Calculated properties

Q: What does HSE give for ScZrRh<sub>2</sub> (#225)?
A: The density of states within about 0.2 eV of the Fermi level is 0.643 states/eV per atom and the mean Fermi velocity is 5.020 10⁵ m/s.

Q: What does PBEsol+SOC give for the (10-10) facet of UCoAl (#189) (d<sub>slab</sub> = 5.6 Å)?
A: The density of states within about 0.2 eV of the Fermi level is 1.775 states/eV per atom, the largest spin moment on one atom is 1.756 μB and the largest orbital moment on one atom, in size is 2.130 μB.

Q: What does WC give for the (0 1 0) facet of CoPt<sub>3</sub>Ni<sub>2</sub> (#65) (d<sub>slab</sub> = 17.0 Å)?
A: The density of states within about 0.2 eV of the Fermi level is 1.285 states/eV per atom, the spin polarisation near the Fermi level is -53.28 % and the largest spin moment on one atom is 2.053 μB.

Q: What does DFT-LDA give for the (0 0 1) facet of cubic zirconium mononitride (d<sub>slab</sub> = 11.4 Å)?
A: The density of states within about 0.2 eV of the Fermi level is 0.345 states/eV per atom.

Task: estimate the HSE12 result for MgV<sub>2</sub>Rh<sub>3</sub> (#123).
Answer: density of states within about 0.2 eV of the Fermi level 0.571 states/eV per atom

Task: estimate the LDA+SOC result for the (0 1 0) facet of URuB<sub>4</sub> (#65) (d<sub>slab</sub> = 9.3 Å).
Answer: density of states within about 0.2 eV of the Fermi level 1.076 states/eV per atom

Q: What does GGA-PBEsol give for the (1 1 0) facet of TiRuRhZn (#99) (d<sub>slab</sub> = 8.6 Å)?
A: The density of states within about 0.2 eV of the Fermi level is 0.647 states/eV per atom.

Q: What does r²SCAN give for the (10-10) surface of Sc2C (P-3m1) (8.5 Å film)?
A: The density of states within about 0.2 eV of the Fermi level is 1.008 states/eV per atom.

Q: What does r2SCAN+SOC give for the (1 1 0) facet of ZrNb<sub>2</sub>Mo (#123) (d<sub>slab</sub> = 9.1 Å)?
A: The density of states within about 0.2 eV of the Fermi level is 0.911 states/eV per atom.

Task: estimate the HISS result for the (10-11) facet of Ti<sub>2</sub>PdCu<sub>2</sub>Zn<sub>2</sub> (#166) (d<sub>slab</sub> = 10.8 Å).
Answer: density of states within about 0.2 eV of the Fermi level 0.311 states/eV per atom, spin polarisation near the Fermi level -13.44 % and largest spin moment on one atom 1.477 μB

Q: What does r²SCAN give for the (0 0 1) facet of HfPd<sub>2</sub>Au<sub>6</sub> (#12) (d<sub>slab</sub> = 12.3 Å)?
A: The density of states within about 0.2 eV of the Fermi level is 0.360 states/eV per atom.

Q: What does r²SCAN give for the (11-20) facet of niobium gallium carbide (Nb<sub>2</sub>GaC) (#166) (d<sub>slab</sub> = 6.2 Å)?
A: The density of states within about 0.2 eV of the Fermi level is 0.585 states/eV per atom.

Task: estimate the HSE result for the (10-10) facet of Y<sub>2</sub>CuAl<sub>3</sub> (#194) (d<sub>slab</sub> = 4.8 Å).
Answer: density of states within about 0.2 eV of the Fermi level 0.728 states/eV per atom

Q: What does mBEEF give for the (0 1 0) facet of AgGa<sub>4</sub>Al<sub>3</sub> (#12) (d<sub>slab</sub> = 5.8 Å)?
A: The density of states within about 0.2 eV of the Fermi level is 0.381 states/eV per atom.

Task: estimate the GGA-PBEsol result for Sc<sub>2</sub>RuGeSi (#12).
Answer: density of states within about 0.2 eV of the Fermi level 0.571 states/eV per atom, shear modulus (Hill average) 68.51 GPa, Young's modulus (Hill average) 173.9 GPa, Poisson's ratio (Hill average) 0.269, longitudinal speed of sound in a polycrystal 6.189 km/s and transverse speed of sound in a polycrystal 3.479 km/s

Q: What does rVV10+SOC give for a sheet of MnS2 (P-3m1) (2 layers)?
A: The density of states within about 0.2 eV of the Fermi level is 0.297 states/eV per atom, the largest spin moment on one atom is 2.854 μB and the largest orbital moment on one atom, in size is 0.001 μB.

Q: What does r²SCAN give for the (0 1 0) facet of Y<sub>2</sub>Cu<sub>2</sub>Ga (#15) (d<sub>slab</sub> = 5.4 Å)?
A: The density of states within about 0.2 eV of the Fermi level is 0.889 states/eV per atom.

Task: estimate the HSE result for the (11-20) facet of europium (Eu) (#194) (d<sub>slab</sub> = 11.4 Å).
Answer: density of states within about 0.2 eV of the Fermi level 1.209 states/eV per atom, spin polarisation near the Fermi level 36.07 % and largest spin moment on one atom 7.559 μB

Task: estimate the r²SCAN result for the (100) surface of BaMg2AuZn (I4mm) (4.5 Å film).
Answer: density of states within about 0.2 eV of the Fermi level 0.631 states/eV per atom

Q: What does DFT-LDA give for the (1 1 0) facet of TiAgAl<sub>2</sub> (#99) (d<sub>slab</sub> = 10.5 Å)?
A: The density of states within about 0.2 eV of the Fermi level is 0.647 states/eV per atom.

Q: What does TM give for the (0 0 1) facet of Y<sub>4</sub>Ge<sub>2</sub>N (#139) (d<sub>slab</sub> = 22.6 Å)?
A: The density of states within about 0.2 eV of the Fermi level is 0.730 states/eV per atom.

Task: estimate the mTASK result for NiCu<sub>4</sub>Al<sub>2</sub> (#8).
Answer: density of states within about 0.2 eV of the Fermi level 0.289 states/eV per atom

Task: estimate the HSE result for a (100) thin film of ScAgGa (approximately 9 Å in thickness, {11-20}-oriented with respect to the parent hexagonal axes).
Answer: density of states within about 0.2 eV of the Fermi level 0.507 states/eV per atom

Task: estimate the MGGAC result for LaMnFeSi<sub>2</sub> (#119).
Answer: density of states within about 0.2 eV of the Fermi level 0.640 states/eV per atom, spin polarisation near the Fermi level -50.83 % and largest spin moment on one atom 3.731 μB